[DFT-r2SCAN] NbPtB (Cmcm, orthorhombic), B-site P, 1/10 substitution: unit-cell parameter a = 3.481 Å, cell parameter along the b axis = 13.93 Å, lattice parameter c = 3.191 Å, mean distance between the dopant and its 2 nearest neighbours = 1.976 Å, atomic volume change ΔΩ/Ω0 = 1.728 %
[DFT-r2SCAN] TaNi2Al3 (P4/mmm): unit-cell parameter a = 2.864 Å, lattice parameter c = 9.720 Å, theoretical density = 7.901 g/cc, mean nearest-neighbour (NN) spacing = 2.534 Å, average bond length from Al to its 4 closest atoms = 2.472 Å
[DFT-r2SCAN] In7N2P3As2 (P1, triclinic): unit-cell parameter a = 4.035 Å, cell parameter along the b axis = 6.967 Å, lattice parameter c = 12.01 Å
[r2SCAN+rVV10] WSnS2Te2 (Cm, monoclinic), Te-site As (9-fold site), 1/12 substitution (remark: doubtful: the cells may differ in a second way, such as a distortion that only some of them made, so their differences needn't come from the stated change): unit-cell parameter a = 13.33 Å, cell parameter along the b axis = 3.413 Å, lattice parameter c = 6.810 Å, atomic volume change ΔΩ/Ω0 = -0.058 %
[DFT-r2SCAN] YPd7 (Fm-3m, cubic), Y-site Ca, 1/4 substitution: unit-cell parameter a = 7.988 Å, mean distance between the dopant and its 12 nearest neighbours = 2.830 Å, atomic volume change ΔΩ/Ω0 = -0.263 %
[DFT-r2SCAN] Hf3TiC3N (Amm2, orthorhombic): unit-cell parameter a = 3.206 Å, cell parameter along the b axis = 6.403 Å, lattice parameter c = 9.114 Å, theoretical density = 11.24 g/cc, mean nearest-neighbour (NN) spacing = 2.245 Å, average bond length from Ti to its 6 closest atoms = 2.242 Å
[DFT-r2SCAN] TaNb7N4 (P3m1): unit-cell parameter a = 3.124 Å, lattice parameter c = 19.38 Å
[DFT-r2SCAN] Ru6CoAg (P4/mmm, tetragonal): unit-cell parameter a = 3.773 Å, lattice parameter c = 7.584 Å